Simulation summary

Calculations on ZrCl4 adsorbed on the clean α-Al2O3(0001) surface (molecular adsorption, coverage 0.73 nm⁻²) with r²SCAN+rVV10 yield an adsorbate charge state from Bader charge analysis (net charge, electron gain negative) of -0.36 e and an adsorption-induced vacuum level shift of 0.50 eV.
With rev-vdW-DF2, we obtain for SiF2I2 adsorbed on Ni-terminated δ-Ni2Si(100) (axes b < a < c) a d_min(I–Ni), adsorbate I to surface Ni of 2.53 Å, a d(F–Si) in the adsorbate of 1.59 Å and a d(Si–I) in the adsorbate of 2.47 Å.
With r²SCAN, we obtain for orthorhombic lanthanum ruthenium boride La3Ru8B6 [Fmmm] (r²SCAN geometry, a < b < c setting) an areal ballistic conductance for transport normal to the (001) plane of 0.386 ×10¹⁵ S/m², an areal ballistic conductance for transport normal to the (100) plane of 0.570 ×10¹⁵ S/m², an areal ballistic conductance for transport normal to the (010) plane of 0.386 ×10¹⁵ S/m², an areal ballistic conductance for transport normal to the (110) plane of 0.547 ×10¹⁵ S/m², an areal ballistic conductance for transport normal to the (101) plane of 0.564 ×10¹⁵ S/m² and an areal ballistic conductance for transport normal to the (011) plane of 0.417 ×10¹⁵ S/m².
Calculations on an O atom (bonded to 4 In at 2.11 to 2.40 Å) in amorphous In-Ga-Zn oxide (In:Ga:Zn = 3:1:1) (defect-free, quenched sample 3) with r²SCAN (remark: such values missed their lab check; a learned potential made the glass) yield an electric quadrupole coupling constant C_Q of the O-17 nucleus of 3.03 MHz and an electric field gradient asymmetry parameter of 0.34.
Calculations on the gas-phase dissociative electron attachment e⁻ + nBuNH2 → nBu + NH2⁻ (parent molecule: butylamine) with B2GP-PLYP-D3(BJ)//ωB97X-D3(BJ) (remark: not checked against measurements) yield a thermochemical threshold at 0 K of 2.86 eV.
Calculations on the reaction AsH2C(CH3)3(g) → AsHC(CH3)3* + H* (dissociative adsorption) at neighbouring atoms of two dimers in one row (bare Ge and bare Ge) on 2×1-reconstructed clean Si(001) (in-plane supercell area 2.36 nm²) with rev-vdW-DF2//r²SCAN+rVV10 (remark: not checked against measurements) yield a pre-reaction adsorption energy, negative when bound of -1.14 eV.
With r²SCAN+rVV10//rev-vdW-DF2, we obtain for the reaction Al(CH3)* → Al* + CH3* on Al-terminated Al3Ti(110) (remark: the same calculation in rev-vdW-DF2 missed its lab check) an activation energy (Ea) relative to the adsorbed reactant state of 1.27 eV.
With r²SCAN, we obtain for an O atom (bonded to 1 Ga and 3 Zn at 1.91 to 2.19 Å) in amorphous gallium-zinc oxide (1:1 Ga:Zn) (pristine, quenched model 2) (remark: such values missed their lab check; a learned potential made the glass) an electric quadrupole coupling constant C_Q of the O-17 nucleus of 4.65 MHz and an electric field gradient asymmetry parameter of 0.28.
Calculations on Nb2Se [C2/m] (r2SCAN structure, axes b < c < a) with LAK + Boltzmann transport with a constant relaxation time (remark: the same calculation in r2SCAN missed its lab check on Hall coefficients for a constant mean free path) yield an orientationally averaged weak-field ordinary Hall coefficient at 295 K of -6.68 ×10⁻¹⁰ m³/C.
Calculations on Na on Ga's site in zinc-blende GaP [F-43m] (charge -2, no free-carrier scattering, 1e20 defects/cm³) with r²SCAN + T-matrix and Boltzmann transport (remark: this method missed its lab check on dopants that give free carriers; the defect's scattering is probably a little low) yield an average phonon-defect relaxation rate 1/τ at 0.5 THz, force-constant change only of 0.052 ns⁻¹, an average phonon-defect relaxation rate 1/τ at 1 THz, force-constant change only of 1.2 ns⁻¹, an average phonon-defect relaxation rate 1/τ at 1.5 THz, force-constant change only of 38 ns⁻¹, an average phonon-defect relaxation rate 1/τ at 2 THz, force-constant change only of 78 ns⁻¹ and an average phonon-defect relaxation rate 1/τ at 3 THz, force-constant change only of 84 ns⁻¹.
With PBEsol ΔSCF on r²SCAN+rVV10 geometries, we obtain for a C atom (in C2H7GaN; bonded to 2 H, C and Ga) of the adsorbed product of the step N-GaEt2* + NH3 → N-GaEt(NH2)* + C2H6 (earlier: GaEt3 binds at N-H and loses Et as C2H6) on (0001) surface of β-Si3N4 with NH2 and NH coverages of 6.0 and 6.0 nm⁻² (surface coverage 0.67 nm⁻²) (remark: not checked against measurements; the product may have lower forms) a core-level C 1s binding-energy shift (relative to C bonded to 2 H, C and Ga in gaseous GaEt3) of -1.54 eV.
Calculations on a bismuth atom occupying a gallium lattice site (Bi_Ga) in α-gallium oxide (Δμi = 0 for all elements, relative to the elemental phases) with HSE06 (remark: not checked against measurements) yield a formation energy with the Fermi level at midgap of 4.24 eV, a stable charge state q at midgap EF of 2 e, an energy of formation for net charge +2 with the electron chemical potential at the VBM of -0.39 eV and an energy of formation for net charge 0 with the electron chemical potential at the VBM of 4.40 eV.
With scalar-relativistic r²SCAN, we obtain for an isolated pair of neutral Cu and Ir atoms (lowest electronic state found, spin-unrestricted) a net unpaired electron count at an internuclear distance of 0.35 Å of 0.00, a net unpaired electron count at an internuclear distance of 0.4 Å of 0.00, a net unpaired electron count at an internuclear distance of 0.45 Å of 0.00, a net unpaired electron count at an internuclear distance of 0.5 Å of 0.00, a net unpaired electron count at an internuclear distance of 0.6 Å of 0.00 and a net unpaired electron count at an internuclear distance of 0.7 Å of 0.00.
Calculations on cubic intermetallic Li2AgIn [F-43m] (r2SCAN-relaxed structure) with LAK + Boltzmann transport with a constant mean free path (remark: the same calculation in r2SCAN missed its lab check) yield a weak-field ordinary Hall coefficient at 295 K of 0.682 ×10⁻¹⁰ m³/C.
With RPBE ΔSCF on r²SCAN+rVV10 geometries, we obtain for a surface Ru atom (bonded to 9 Ru, and to 2 C of the adsorbate; level with the adsorbate-free surface's top heavy atom; one of 2 alike) beside the adsorbed product of the step Ru(EtCp)2 → C14H17Ru* + H* (Ru(EtCp)2 dissociates at a C-H bond of an ethyl's CH3) on clean Ru(0001) surface (surface coverage 0.99 nm⁻²) (remark: its lab check passed, but had no case like this; the product may have lower forms) a Ru 3d5/2 binding energy (referenced to the Fermi level, calibrated to one measured line) of 279.68 eV and a Ru 3d5/2 BE shift from the substrate signal of -0.32 eV.
Calculations on the aqueous equilibrium [Bi(H2O)8]³⁺ + C2H3N3 ⇌ [Bi(C2H3N3)(H2O)7]³⁺ + H2O (ligand, in any protonation state: 1,2,4-triazole) with r²SCAN-D4/SMD//B3LYP-D4 with 12 explicit outer waters (remark: the same calculation in ωB97M-V/SMD missed its lab check; the method's mean absolute error on like measurements is 1.9 log units) yield a log K for binding at 25 °C of 0.7.
With B3LYP-D4/C-PCM, we obtain for the second transition state in the aqueous cleavage of the Si-O bond of SiF2-O in the ring SiF2O(SiH2O)2 (a cluster model of strained SiO2) by water (helped by H3PO4) (3 further explicit waters, etchant at 1 mol/L, associative path; at this point: H transfer) a Si-O bond distance (bond to the leaving group) of 1.777 Å and an absolute value of the imaginary frequency of 547 cm^-1.
Calculations on Cr(acac)3 adsorbate on a clean Cu(111) slab (molecular adsorption, coverage 0.67 nm⁻²) with vdW-DF2 (remark: partly dissociated, with a bond stretched by over 18%) yield a d_min(O_ads-Cu_surf) of 2.11 Å.
Calculations on monoclinic (P21/c) HfO2 with Sc on 6.25% of the cation sites and compensating vacancies on 1.56% of the O sites (clamped to the polar phase's (111) plane at -1% biaxial strain, in its own lowest orientation, one quasi-random Hf30Sc2O63 cell) with r²SCAN+rVV10 (remark: the monoclinic phase is strongly distorted) yield a unit-cell volume per cation site of 34.47 Å^3 and a mean biaxial stress (tension positive) of 0.2 GPa.
Calculations on the removal of one surface atom as WH(g) on H adsorbed on clean W(110), coverage 28.3 nm⁻² (0.85 nm² slab cell) with RPBE//r²SCAN+rVV10 (remark: not checked against measurements; an upper bound) yield an E_removal (easiest site found, any ligands from the surface) of 6.83 eV.
Calculations on a pair of neutral Mg and Ge atoms in vacuum (lowest-energy electronic solution found, classical scattering integral over the repulsive part of the pair potential, energy as ECM) with scalar-relativistic LDA (remark: not checked against measurements) yield a momentum-transfer cross section at 100 eV of 2.99 Å², a momentum-transfer cross section at 300 eV of 1.75 Å², a momentum-transfer cross section at 1000 eV of 0.858 Å² and a momentum-transfer cross section at 3000 eV of 0.393 Å².
With HSE06, we obtain for a magnesium atom occupying an indium lattice site next to the indium vacancy (Mg_In–V_In) in cubic indium oxide (charge 0, spin 1, on the In site with 6 O at a mean 2.18 Å and the In site with 6 O at a mean 2.19 Å, about C1 symmetry, nucleus: In with 5 O at 2.09 to 2.16 Å, 3.71 Å from the atom with the most spin) (remark: the isotropic part lacks core polarization) an A(¹¹⁵In) principal value (smallest in magnitude) of -7.97 MHz, a ¹¹⁵In A-tensor principal component (middle in magnitude) of -10.0 MHz and a principal ¹¹⁵In hyperfine coupling constant of largest magnitude of -10.3 MHz.
With RPBE//rev-vdW-DF2, we obtain for the SiH2F–MoSi2(110) adsorption system (tetragonal substrate, molybdenum/silicon surface termination) (remark: the same calculation in rev-vdW-DF2 missed its lab check) an E_f [HF(g)/SiH4(g)/H2(g) reference] of -1.60 eV.
With HSE06 on r²SCAN geometries (VASP), we obtain for Bi_As at the (111) extrinsic stacking fault in cubic gallium arsenide [F-43m] (q = 0) (remark: not checked against measurements) a segregation energy at the site closest to the fault plane (negative = bound) of -0.004 eV and a segregation energy at the lowest-energy site near the fault (negative = bound) of -0.026 eV.